DFT results

| formula | case | method | remark | result |
|---|---|---|---|---|
| TiN(100) (clean surface) | reaction MoO2Cl2 → MoO2Cl* + Cl* at a full inhibitor layer of 1,3-diisopropylimidazol-2-ylidene (bound by IiPr → C9H15N2* + ½ H2; 1.7 per nm²), 1.78 nm² surface unit cell, gas-phase pressure of 10 Pa | transition-state theory on r²SCAN+rVV10 | not checked against measurements; from a constrained structure, not a true saddle; its electronic state is in doubt; with estimated vibrations | Arrhenius activation energy of the surface reaction starting from the adsorbed state at 400 °C 0.61 eV; base-10 logarithm of the Arrhenius A factor for reaction from the adsorbed precursor state in s⁻¹ at 400 °C 13.2; lg(k/s⁻¹) for the reaction starting from the adsorbed state, 400 °C 8.6; log10 kr (reverse reaction, kr in s⁻¹) at 400 °C 10.3; log10(r_fwd / s⁻¹) per site at 400 °C, reverse reaction neglected 4.2 |
| clean (111) facet of Cu | reaction Hf(NMe2)4 → C8H23HfN4* + H* (by C-H scission; Hf(NMe2)4 = tetrakis(dimethylamido)hafnium) at a full inhibitor layer of butyltrihydroxysilane (bound by Si(nBu)(OH)3 → SiC4H11O3* + ½ H2; 5.4 per nm²), 1.48 nm² surface unit cell, gas-phase pressure of 10 Pa | transition-state theory on rev-vdW-DF2//r²SCAN+rVV10 | not checked against measurements; a surface atom is drawn up, over an unknown barrier; from a constrained structure, not a true saddle; the reference layer relaxed to a lower form; with estimated vibrations | Arrhenius activation energy of the surface reaction starting from the adsorbed state at 250 °C 3.15 eV; lg(k/s⁻¹) for the reaction starting from the adsorbed state, 250 °C -20.4; log10 of the reactive sticking coefficient at 250 °C -36.2 |
| hydroxyl-covered (-111) face of monoclinic-phase HfO2 with 2.3 singly coordinated and 2.3 bridging OH species per nm² | reaction [C4H9S]* + HfCl4 → Cl* + [C4H9S]HfCl3* at a full inhibitor layer of butanethiol (bound by BuSH + OH* → C4H9S* + H2O; 3.8 per nm²), 1.31 nm² surface unit cell, gas-phase pressure of 10 Pa | transition-state theory on r²SCAN+rVV10 | not checked against measurements; from a constrained structure, not a true saddle; the top may be a constrained point on the way into the layer; the top of the way in, as none of the reaction's own was located; with estimated vibrations | Arrhenius activation energy of the surface reaction starting from the adsorbed state at 250 °C 0.80 eV; base-10 logarithm of the Arrhenius A factor for reaction from the adsorbed precursor state in s⁻¹ at 250 °C 14.0; lg(k/s⁻¹) for the reaction starting from the adsorbed state, 250 °C 6.3; log10(r_fwd / s⁻¹) per site at 250 °C, reverse reaction neglected 1.4 |
| amorphous SiO2 with 4.1 OH per nm² | reaction AlH3(NMe3) → AlH3* + NMe3 (AlH3(NMe3) = trihydrido(trimethylamine)aluminium) at a full inhibitor layer of (dimethylamino)trimethylsilane (bound by SiMe3(NMe2) + H* → SiC3H9* + C2H7N; 2.8 per nm²), 1.45 nm² cell, gas at 10 Pa | transition-state theory on HSE06-D3(BJ)//r²SCAN+rVV10 | not checked against measurements; from a constrained structure, not a true saddle; one patch of a glass that a learned potential made; the products lie above the transition state; the slab has a lower form; with estimated vibrations | Arrhenius activation energy of the surface reaction starting from the adsorbed state at 250 °C 0.55 eV; lg(k/s⁻¹) for the reaction starting from the adsorbed state, 250 °C 7.5; log10 of the reactive sticking coefficient at 250 °C -6.1 |
| amorphous Si3N4 surface with 4.3 NH2 nm⁻² and 4.3 NH nm⁻² | reaction [C8H17O3P]H* + HfCl4 → [C8H17O3P]HfCl3* + HCl at a full inhibitor layer of octylphosphonic acid (bound by OctPO3H2 + NH2* → PC8H18O3* + NH3; 4.3 per nm²), less one molecule per cell,, 1.16 nm² surface unit cell, gas-phase pressure of 10 Pa | transition-state theory on ωB97M-V//r²SCAN+rVV10 | not checked against measurements; from a constrained structure, not a true saddle; its edge-sharing tetrahedra may be unusually reactive; one patch of a glass that a learned potential made; the reference layer relaxed to a lower form; the slab has a lower form; the top may be a constrained point on the way into the layer; with estimated vibrations | Arrhenius activation energy of the surface reaction starting from the adsorbed state at 250 °C 0.18 eV; lg(k/s⁻¹) for the reaction starting from the adsorbed state, 250 °C 10.3; log10 of the reactive sticking coefficient at 250 °C -3.2 |
| amorphous Al2O3 with 7.2 OH/nm² | reaction O-H* + GaCl3 → O-GaCl2* + HCl at a full inhibitor layer of aniline (bound by aniline + OH* → C6H6N* + H2O; 4.5 per nm²), less one molecule per cell,, 1.11 nm² surface unit cell, gas-phase pressure of 10 Pa | transition-state theory on r²SCAN+rVV10 | not checked against measurements; one patch of a glass that a learned potential made; the slab has a lower form; with estimated vibrations | Arrhenius activation energy of the surface reaction starting from the adsorbed state at 250 °C 0.89 eV; base-10 logarithm of the Arrhenius A factor for reaction from the adsorbed precursor state in s⁻¹ at 250 °C 13.1; lg(k/s⁻¹) for the reaction starting from the adsorbed state, 250 °C 4.5; log10 kr (reverse reaction, kr in s⁻¹) at 250 °C 8.5; −kB d ln k_des/d(1/T) of the gaseous product at 250 °C 0.40 eV; log₁₀ of the Arrhenius prefactor for desorption of the gaseous reaction product, in s⁻¹, at 250 °C 15.0 |
| clean (110) facet of Mo | reaction C3H8N* + H2 → NMe3 + H* at a full inhibitor layer of trimethylamine (bound by NMe3 → C3H8N* + ½ H2; 3.3 per nm²), 1.54 nm² surface unit cell, gas-phase pressure of 10 Pa | transition-state theory on rev-vdW-DF2//r²SCAN+rVV10 | r2SCAN+rVV10 missed its lab check on layers' densities and losses; the saddle may be that of another motion | Arrhenius activation energy of the surface reaction starting from the adsorbed state at 250 °C 0.25 eV; lg(k/s⁻¹) for the reaction starting from the adsorbed state, 250 °C 9.2; log10 kr (reverse reaction, kr in s⁻¹) at 250 °C 7.1; log10 of the reactive sticking coefficient at 250 °C -3.6 |
| H-capped silicon (100)-(2×1) surface, one H on each atom of the dimers | reaction Si-H* + MoO2Cl2 → Si-MoO2Cl* + HCl (with one of its O inserted into a bond of the surface), 1.18 nm² surface unit cell, gas-phase pressure of 10 Pa | transition-state theory on HSE06-D3(BJ)//r²SCAN+rVV10 | r2SCAN+rVV10 missed its lab check on sticking probabilities; a lower, reacted state exists; a spin crossing wasn't calculated; a structure isn't fully relaxed; other bonds change too; the saddle may be that of another motion; with estimated vibrations | Arrhenius activation energy of the surface reaction starting from the adsorbed state at 250 °C 1.06 eV; lg(k/s⁻¹) for the reaction starting from the adsorbed state, 250 °C 2.7; log10 kr (reverse reaction, kr in s⁻¹) at 250 °C 4.2; log10 of the reactive sticking coefficient at 250 °C -8.7 |
| clean (0001) facet of Ru | reaction Ru(tmm)(CO)3 → Ru(tmm)(CO)2* + CO* (Ru(tmm)(CO)3 = tricarbonyl(trimethylenemethane)ruthenium) at a full inhibitor layer of butyl(dimethylamino)dimethylsilane (bound by SiMe2(nBu)(NMe2) → SiC8H20N* + ½ H2; 1.9 per nm²), less one molecule per cell,, 1.57 nm² surface unit cell, gas-phase pressure of 10 Pa | transition-state theory on optB88-vdW//r²SCAN+rVV10 | not checked against measurements; with estimated vibrations | Arrhenius activation energy of the surface reaction starting from the adsorbed state at 250 °C 0.20 eV; lg(k/s⁻¹) for the reaction starting from the adsorbed state, 250 °C 11.1; log10 kr (reverse reaction, kr in s⁻¹) at 250 °C 12.3; log10(r_fwd / s⁻¹) per site at 250 °C, reverse reaction neglected 4.2 |
| bare W(110) | reaction HfI4 → HfI4* (between the inhibitors) at a full inhibitor layer of (dimethylamino)trimethylsilane (bound by SiMe3(NMe2) → SiC5H14N* + ½ H2; 2.0 per nm²), 1.48 nm² cell, gas at 10 Pa | transition-state theory on r²SCAN+rVV10 | not checked against measurements; from a constrained structure, not a true saddle; the inhibitors move aside, over an unknown barrier; the top may be a constrained point on the way into the layer; with estimated vibrations | Arrhenius activation energy of the surface reaction starting from the adsorbed state at 250 °C 0.12 eV; base-10 logarithm of the Arrhenius A factor for reaction from the adsorbed precursor state in s⁻¹ at 250 °C 12.5; lg(k/s⁻¹) for the reaction starting from the adsorbed state, 250 °C 11.3; log10 of the reactive sticking coefficient at 250 °C -3.1 |
| hydroxylated hexagonal La2O3(0001) (10.0 OH/nm²) | reaction [C4H9S]* + MoO2Cl2 → Cl* + [C4H9S]MoO2Cl at a full inhibitor layer of butanethiol (bound by BuSH + OH* → C4H9S* + H2O; 5.8 per nm²), 1.20 nm² surface unit cell, gas-phase pressure of 10 Pa | transition-state theory on HSE06-D3(BJ)//r²SCAN+rVV10 | not checked against measurements; from a constrained structure, not a true saddle; the constraint may raise the top; the slab has a lower form; the surface has many forms, and lower ones may exist; with estimated vibrations | Arrhenius activation energy of the surface reaction starting from the adsorbed state at 400 °C 1.05 eV; lg(k/s⁻¹) for the reaction starting from the adsorbed state, 400 °C 3.4; log10 of the reactive sticking coefficient at 400 °C -11.5 |
| amorphous Si2N2O substrate exposing 1.7 NH2, 3.4 OH and 3.4 NH sites per square nanometer | reaction O-H* + Hf(MeCp)2Me(OMe) → O-Hf(MeCp)2Me* + MeOH (Hf(MeCp)2Me(OMe) = methoxo(methyl)bis(methylcyclopentadienyl)hafnium), 1.18 nm² surface unit cell, gas-phase pressure of 10 Pa | transition-state theory on r²SCAN+rVV10 | this method missed its lab check on sticking probabilities; its edge-sharing tetrahedra may be unusually reactive; one patch of a glass that a learned potential made; the slab has a lower form | Arrhenius activation energy of the surface reaction starting from the adsorbed state at 250 °C 0.55 eV; base-10 logarithm of the Arrhenius A factor for reaction from the adsorbed precursor state in s⁻¹ at 250 °C 11.1; lg(k/s⁻¹) for the reaction starting from the adsorbed state, 250 °C 5.8; log10 kr (reverse reaction, kr in s⁻¹) at 250 °C 12.7; log10 of the reactive sticking coefficient at 250 °C -3.1 |